First-principles data

compound	symmetry	system	functional	remark	result
monoclinic ZrO2	-	point defect C_O, charge -1, spin 1/2, on the O site with 4 Zr at a mean 2.21 Å, about C1 symmetry, nucleus: O with 3 Zr at 2.05 to 2.17 Å, 2.96 Å from the atom with the most spin	PBEsol on HSE06 geometries	this charge is never the stable one	a_iso(¹⁷O) -5.30 MHz; ¹⁷O dipolar hyperfine coupling T (A∥ = a_iso + 2T) -3.88 MHz; ¹⁷O CQ -0.55 MHz; spin-up minus spin-down electron count in the atom's Voronoi cell 0.026 electrons
low quartz (SiO2)	-	C_O–P_Si center, charge +1, spin 1, about C1 symmetry, nucleus: O with 2 Si at 1.60 to 1.62 Å, 2.79 Å from the atom with the most spin	hybrid DFT (HSE06)	-	a_iso(¹⁷O) -1.01 MHz; ¹⁷O dipolar hyperfine coupling T (A∥ = a_iso + 2T) -2.11 MHz; ¹⁷O CQ -5.26 MHz; electric field gradient asymmetry parameter 0.28; spin-up minus spin-down electron count in the atom's Voronoi cell 0.026 electrons; PAW-sphere p spin population of the atom 0.021 electrons
monoclinic HfO2	P21/c	C on O's site next to F on O's site, charge 0, spin 1/2, on the O site with 4 Hf at a mean 2.20 Å and the O site with 3 Hf at a mean 2.08 Å, about C1 symmetry, nucleus: O with 4 Hf at 2.15 to 2.29 Å, 2.57 Å from the atom with the most spin	PBEsol on HSE06 geometries	this charge is never the stable one	a_iso(¹⁷O) -22.7 MHz; ¹⁷O dipolar hyperfine coupling T (A∥ = a_iso + 2T) -11.5 MHz; ¹⁷O CQ -1.20 MHz; spin-up minus spin-down electron count in the atom's Voronoi cell 0.077 electrons
alpha-Al2O3	R-3c	vacancy of Al next to interstitial H, charge 0, spin 1, about C1 symmetry, nucleus: O with 3 Al at 1.87 to 1.96 Å, 2.98 Å from the atom with the most spin	PBEsol on HSE06 geometries	the ground state is unsure	a_iso(¹⁷O) -11.7 MHz; ¹⁷O dipolar hyperfine coupling T (A∥ = a_iso + 2T) -41.7 MHz; ¹⁷O CQ -8.09 MHz; spin-up minus spin-down electron count in the atom's Voronoi cell 0.554 electrons
InGaZnO4	P2/m	point defect Pt_Ga, Ga and Zn ordered in rows, charge 0, spin 1/2, about Cs symmetry, nucleus: O with 1 Ga at 1.83 Å, 1 Zn at 2.01 Å and 1 Pt at 2.02 Å, 2.02 Å from the atom with the most spin, mean of 2 alike	PBEsol on HSE06 geometries	-	a_iso(¹⁷O) -3.72 MHz; ¹⁷O dipolar hyperfine coupling T (A∥ = a_iso + 2T) -7.93 MHz; ¹⁷O CQ 5.82 MHz; spin-up minus spin-down electron count in the atom's Voronoi cell 0.050 electrons
wurtzite ZnO	P63mc	N on O's site next to a vacancy of O, charge +2, spin 1/2, about Cs symmetry, nucleus: O with 4 Zn at 1.94 to 1.97 Å, 3.29 Å from the atom with the most spin, mean of 2 alike	PBEsol on HSE06 geometries	-	a_iso(¹⁷O) -0.24 MHz; ¹⁷O dipolar hyperfine coupling T (A∥ = a_iso + 2T) -2.90 MHz; ¹⁷O CQ 0.34 MHz; spin-up minus spin-down electron count in the atom's Voronoi cell 0.015 electrons